[transition-state theory on rev-vdW-DF2//r2SCAN+rVV10] α-SiO2 (cristobalite) (101) functionalized with 4.9 NH2 groups per nm², etch step (*O)2Si(OH)2 + H2O(g) + H2O(g) → (*O)Si(OH)3 + *OH + H2O(g) (H2O breaking the Si-O back bond, with a second H2O as the proton's relay; once the site has reacted with 1 H2O), supercell cross-section 1.63 nm² (remark: r2SCAN+rVV10 missed its lab check on barriers; a higher saddle may lie on the way; a lower path may exist; the products lie above the transition state; the surface is metastable, as it has a lower form): common logarithm of the rate coefficient in s⁻¹ for crossing the barrier from the adsorbed state at 25 °C = -4.4, common logarithm of the rate coefficient in s⁻¹ for crossing the barrier from the adsorbed state at 250 °C = 1.9, common logarithm of the rate coefficient in s⁻¹ for crossing the barrier from the adsorbed state at 600 °C = 5.1
[GGA-PBEsol] hydroxylated monoclinic HfO2(001) slab carrying 7.6 bridging OH groups per square nanometer, band of the O-H stretch of hydrogen-bonded OH bonded to two Hf (the 3rd highest in wavenumber of 3 such; one mode per cell) at the reacting site before the step O-H* + (O)2HfCl2* → (O)3HfCl* + HCl (earlier: HfCl4 binds at O-H and loses Cl as HCl, then the grafted group loses Cl as HCl to another O-H; one surface proton had also moved), supercell cross-section 1.1 nm² (remark: not checked against measurements): surface-normal component of the infrared intensity per cell = 2.2 km/mol